First-principles data

DFT-HSE06 run on NiPd3 (space group Cmmm) finished: bulk modulus = 166 GPa